Calculations on YSc2GaO [Cmcm] with HSE06 yield a calculated E$_{gap}$ of 0.00 eV.
Calculations on Mg4ScTi3Rh4Pt4 [P-42m] with MS-B86bl yield a near-Fermi-level density of states (DOS, window half-width ≈ 0.4 eV) of 0.523 states/eV per atom.
Calculations on Ca$_{2}$AuGa(010) surface [#38] (8.2 Å thick) with TM (remark: doubtful: it includes the strain energy of another functional's geometry) yield a surface energy γ of 0.89 J/m^2.
With PBEsol, we obtain for a Mg-on-Li substitution in LiMnO$_{2}$ [#70] (1 out of 8) a calculated energy gap between occupied and unoccupied states of 0.000 eV.
Calculations on Ba$_{3}$Zn$_{2}$Pb$_{4}$ [#12] with r²SCAN yield a mean atomic volume of 34.7 A^3/atom.
Calculations on Y$_{3}$Pt$_{2}$AuZn$_{3}$(10$\bar{1}$0) surface [#189] (6.3 Å thick) with HSE06 yield a work function of 3.24 eV.
With HSEsol, we obtain for Rh$_{4}$Ni [#87] a calculated E$_{gap}$ of 0.00 eV.
With SevenNet-l3i5+D3(BJ) (machine-learned potential), we obtain for CuAsO$_{4}$ [#109] a bulk modulus B of 190 GPa.
Calculations on Mn$_{3}$CuO$_{4}$ [#69] with rMS-RPBEl (remark: doubtful: it includes the strain energy of another functional's geometry) yield a ΔE$_{mix}$ vs. P42/mmc CuO and P42/mmc MnO of -84.50 meV atom⁻¹.
With HSE06, we obtain for LaRhSn$_{2}$(100) surface [#63] (9.0 Å thick) a work function of 3.76 eV.
With HSE06, we obtain for the neutral In vacancy (site 4 of 4) in In$_{4}$Ga$_{2}$AlP$_{7}$ [#160] (supercell of 42 atoms) (remark: doubtful: the moment doesn't fit the electron count, so bands are partly filled on this k-mesh) a calculated maximum bandgap in the neighbourhood of the Fermi energy of 0.407 eV, a calculated energy gap between occupied and unoccupied states of 0.000 eV, a total spin moment per cell of 1.5 Bohr magnetons and a maximum spin magnetic moment on a single atom of 0.352 Bohr magnetons.
With LDA, we obtain for ThZrTiO$_{6}$ [#8] (remark: doubtful: it includes the strain energy of another functional's geometry) a formation energy of -3.81 eV per atom.